PBEsol on HSE06 geometries run on HfO2 (Pca21), Y on Hf's site next to Zr on Hf's site, charge 0, spin 1/2, about C1 symmetry (remark: the electron may be partly the host's own) finished: net spin magnetization summed over all Hf sites = -0.03 electrons, net spin magnetization summed over all O sites = 1.03 electrons, net spin magnetization summed over all Y sites = 0.00 electrons, net spin magnetization summed over all Zr sites = 0.00 electrons